Formula; Symmetry; Theory; Electronic density of states at the Fermi level N(E_F) [per eV per atom]
WMnIr2; No. 139; DFT (r2SCAN); 0.64
Mo3S4; P-1; DFT (r2SCAN); 0.27
SrAgAu4; F-43m; DFT (r2SCAN); 0.32
Ca5Ga2Ge5; No. 12; DFT (r2SCAN); 0.32